DFT results

| Compound | Case | Method | Shortest bond length between an B atom of the adsorbate and an Ir atom of the surface [Å] |
|---|---|---|---|
| B2H6 on the bare iridium (111) surface | coverage 0.98 per nm², reacted: split into B2H3 (on Ir) and 3 × H (on Ir), 4 B-H bonds opened | rev-vdW-DF2 | 2.13 |